| crystal | symmetry | method | g(E_F) [per eV per atom] |
|---|---|---|---|
| MgFe2P2 | I4/mmm | r²SCAN | 0.23 |
| Y8AsTe4Se3 | R-3m | r2SCAN+rVV10 | 0.36 |
| Mg₅Rh₆Bi | Cmmm, No. 65 | r²SCAN | 0.34 |
| K3BaCe2O6 | C2/m | r2SCAN+U | 0.76 |
| YbGa₅ | I4/mmm, No. 139 | r²SCAN | 0.29 |
| SrAlSi₂ | Pnma, No. 62 | r²SCAN | 0.21 |
| Sr₃LaAl₃TaO₁₂ | Cmmm, No. 65 | r²SCAN | 0.27 |
| Ni₄FeS₄ | I4̄2m, No. 121 | r²SCAN | 0.60 |
| PtAu₂Sn₂Bi₂ | C2/m, No. 12 | r²SCAN | 0.35 |
| Ag₅Ga₃ | P4̄m2, No. 115 | r²SCAN | 0.29 |
| Sr₃In₄Pb | Cmcm, No. 63 | r²SCAN | 0.19 |
| CaY2In9 | P4/mmm | r²SCAN | 0.47 |
| RhAu₃Sn₆ | P2₁/c, No. 14 | r²SCAN | 0.38 |
| Sc₂V₃Si₄ | P4₁2₁2, No. 92 | r²SCAN | 0.42 |
| CaYbAsCl | R3m, No. 160 | r2SCAN+rVV10 | 0.38 |
| LaCr₂Si₂C | P4/mmm, No. 123 | r²SCAN | 0.45 |
| La2Ru | P42/mnm | r²SCAN | 0.39 |
| MnCoSb | P4/nmm | r²SCAN | 0.35 |
| Sr₂MnPt₂ | Immm, No. 71 | r²SCAN | 0.47 |
| FeNi₁₄Ru | Amm2, No. 38 | r²SCAN | 1.02 |
| HfTi₂Nb₂ | P2₁/m, No. 11 | r²SCAN | 0.93 |
| Ba₄IrAuI₂ | P2/m, No. 10 | r2SCAN+rVV10 | 0.69 |
| Nb₁₂PtAu₃ | Pmmm, No. 47 | r²SCAN | 1.46 |
| Ti₄Ni₂N | Fd3̄m, No. 227 | r²SCAN | 0.79 |
| Sr₃AuSi₂ | Pnma, No. 62 | r²SCAN | 0.51 |
| lanthanum monogermanide (LaGe) | Cmcm, No. 63 | r²SCAN | 0.55 |
| Ra₂NiCoS₄ | P4mm, No. 99 | r²SCAN | 0.17 |
| Ca2PdCu | Fm-3m | r²SCAN | 0.52 |
| Mg₅IrAu | P4/mmm, No. 123 | r²SCAN | 0.35 |
| Ba₃Zn₈ | Immm, No. 71 | r²SCAN | 0.69 |
| HfZrO | P21/c | r²SCAN | 0.28 |
| Hf2TiC2 | Pmmn | r²SCAN | 0.39 |